Calculated properties

formula	space group	theory	calculated energy gap [eV]
tetragonal BaO6PbTi2	P4mm	r²SCAN0	4.25